Computed values

Ti2Al [No. 189] was studied in HSEsol, where its DOS within ~0.4 eV of EF equals 0.443 states/eV per atom.

Within HSE, a (101) film of CdO (about 10 Å thick, with Hg for the outermost Cd) is found to have a theoretical smallest direct gap of 2.302 eV.

Zr4CS [No. 10] was studied in SevenNet-l3i5 (machine-learned potential), where its incompressibility equals 125 GPa.

Within MACE-MPA-0+D3(BJ) (machine-learned potential), the (100) surface of Rb3AuSn4 [Pmmn] (10.6 Å film) is found to have a specific surface energy of 0.34 J m⁻².

Within HSE, Ca2MnO3 [Immm] is found to have an average volume per atom of 12.8 Å³/atom.

Within SevenNet-0 (machine-learned potential), a Mo substitutional on Zn in wurtzite zinc sulfide (1 in every 18 substituted) is found to have a substitutional energy of 2.30 eV.

Within GGA-PBEsol, neutral H in an interstitial position in Y8GeAs3Te3 [No. 166] (30-atom supercell, referenced to the pure elements) is found to have a ΔEf of -0.64 eV.

Within PET-OMat-S (machine-learned potential), HfTiN2Se [C2/m] is found to have a ΔEf of -1.49 eV/atom.

A neutral Ca self-interstitial in CaSc2In9 [No. 123] (24-atom supercell, referenced to the pure elements) was studied in GGA-PBEsol, where its ΔEf equals 2.22 eV.

A neutral Ag-site vacancy (site 2 of 5) in Ag12Ga3Sn [No. 123] (32-atom host supercell) was studied in r²SCAN (remark: doubtful), where its DOS within ~0.4 eV of EF equals 0.352 states/eV per atom.

A neutral S-site vacancy (site 1 of 5) in ordered Cd0.5Zn0.5S0.625Te0.375 [No. 156] (48-atom host supercell) was studied in HISS, where its theoretical largest energy gap near the Fermi level equals 1.036 eV and its theoretical energy separation between the highest filled and lowest empty states equals 1.036 eV.

Bi4Te4SO [No. 10] was studied in SCAN+rVV10, where its harmonic mean of the directional hole effective masses equals 0.124 m0.

MgRuCoSi [No. 216] was studied in r²SCAN, where its theoretical energy gap equals 0.00 eV.

Within r²SCAN, an As substitutional on Ir in Nb3Ir [No. 223] (1 in every 8 substituted) is found to have a substitutional energy of 0.58 eV.

A thin (11-20)-oriented layer of TiCoAl2 (ca. 8 Å thick, in the ordered crystal's own setting, outermost Al sites occupied by Ge) was studied in r²SCAN (remark: doubtful: the run may have ended in a false, metastable or unconverged electronic or spin state), where its DOS within ~0.2 eV of EF equals 0.665 states/eV per atom, its spin polarisation near the Fermi level equals -4.86 % and its maximum spin magnetic moment on a single atom equals 1.723 μB.

The (010) surface of barium cobaltite [No. 63] (9.6-Å-thick slab) was studied in HISS (remark: doubtful: it includes the strain energy of another functional's geometry), where its specific surface energy equals 0.60 J m⁻².